DFT results

Q: What does r²SCAN, with independent particles give for ReB3 in P-3m1 (gap: HSE06, wavelength: 193, period: 100, width: 30, height: 225)?
A: The film's refractive index n at 193 nm is 2.65 and the film's extinction coefficient k at 193 nm is 2.12.

Task: estimate the r²SCAN, with independent particles result for IrGe in Pnma (gap: HSE06, wavelength: 193, period: 100, width: 30, height: 150).
Answer: film's refractive index n at 193 nm 2.50 and film's extinction coefficient k at 193 nm 2.48

Q: What does r²SCAN with the gap of HSE06, with independent particles give for CoRuSi2 in P21 (gap: HSE06, wavelength: 193, period: 100, width: 30, height: 150)?
A: The film's refractive index n at 193 nm is 2.86 and the film's extinction coefficient k at 193 nm is 2.32.

Q: What does r²SCAN with the gap of HSE06, with independent particles give for Ba2LaNbO6 in C2/m (gap: HSE06, wavelength: 193, period: 100, width: 30, height: 150)?
A: The film's refractive index n at 193 nm is 2.18 and the film's extinction coefficient k at 193 nm is 1.27.

Q: What does r²SCAN, with independent particles give for KNi2Ir3S8 in C2/m (gap: HSE06, wavelength: 193, period: 100, width: 30, height: 150)?
A: The film's refractive index n at 193 nm is 2.20 and the film's extinction coefficient k at 193 nm is 1.47.

Q: What does r²SCAN+U, with independent particles give for Ti3Ta2V4WO20 in Cmmm (gap: own, wavelength: 193, period: 100, width: 30, height: 150)?
A: The film's refractive index n at 193 nm is 2.09 and the film's extinction coefficient k at 193 nm is 1.10.

Task: estimate the r²SCAN+U with the gap of HSE06, with independent particles result for Ni4TaNb3Sb4O24 in P2 (gap: HSE06, wavelength: 193, period: 100, width: 30, height: 150).
Answer: film's refractive index n at 193 nm 2.30 and film's extinction coefficient k at 193 nm 1.20

Q: What does r²SCAN with the gap of G0W0 from r²SCAN, with independent particles give for Ca2Ga2O5 in Ima2 (gap: G0W0)?
A: The film's refractive index n at 193 nm is 2.12 and the film's extinction coefficient k at 193 nm is 0.20.